Simulation summary

Task: estimate the HISS + one-dimensional multiphonon theory with HSE06 coupling result for Ge on Ga's site next to Li on Ga's site in wurtzite GaN (P63mc) (net spin 2 μB at charge +1 and 1 μB at charge 0) (remark: such values missed their lab check badly, and real capture can be far faster).
Answer: direct multiphonon capture cross-section at 300 K (hole capture at charge 0) 2.6e-15 cm²